{"formula": "non-crystalline In-Ga oxide of metal composition In:Ga = 2:1", "case": "O atom (bonded to 2 In and 1 Ga; 3.46 Å from the defect) at interstitial H (charge -1; as H on metal; nearest metals Ga at 1.6 Å, In at 2.5 Å, In at 2.8 Å, In at 3.0 Å and Ga at 3.2 Å)", "xc": "DFT (r2SCAN)", "remark": "such values missed their lab check; a learned potential made the glass; usually not the lowest form at this charge", "quadrupole coupling C_Q of ¹⁷O [MHz]": 3.68, "field-gradient asymmetry η": 0.12}
{"formula": "non-crystalline In-Zn oxide of metal composition In:Zn = 1:3", "case": "O atom (bonded to 1 In and 3 Zn; 2.91 Å from the defect) at an O vacancy with one H 3.4 Å away (charge -1; as H on metal; the missing O was bonded to 3 In and 1 Zn; the metals nearest to the vacant site are In at 1.7 Å, Zn at 2.0 Å, Zn at 2.2 Å, Zn at 2.7 Å and Zn at 3.0 Å)", "xc": "LAK on r²SCAN geometries", "remark": "such values missed their lab check; a learned potential made the glass; it may ionize in a larger cell; metals trap two of the electrons, and in HSE06 such forms are almost never as stable as charge +1; the sign means little, as η is near 1", "quadrupole coupling C_Q of ¹⁷O [MHz]": 2.30}
{"formula": "non-crystalline In-Ga oxide of metal composition In:Ga = 1:5", "case": "O atom (of a hydroxyl; neighbours Ga at 1.98 Å (which has 6 O), In at 2.23 Å (7 O); H at 0.964 Å; 0.96 Å from the defect) at interstitial H (charge -1; as a hydroxyl; nearest metals Ga at 2.6 Å, In at 2.7 Å, Ga at 2.8 Å, Ga at 3.1 Å and Ga at 3.2 Å)", "xc": "LAK on r²SCAN geometries", "remark": "such values missed their lab check; a learned potential made the glass; metals trap two of the electrons, and in HSE06 such forms are almost never as stable as charge +1; includes a lasting rearrangement of the glass", "quadrupole coupling C_Q of ¹⁷O [MHz]": -7.52, "field-gradient asymmetry η": 0.61}
{"formula": "non-crystalline In-Zn oxide of metal composition In:Zn = 1:2", "case": "O atom (bonded to 1 In and 3 Zn at 1.97 to 2.37 Å), defect-free, quenched sample 3", "xc": "DFT (r2SCAN)", "remark": "such values missed their lab check; a learned potential made the glass", "quadrupole coupling C_Q of ¹⁷O [MHz]": 2.53, "field-gradient asymmetry η": 0.18}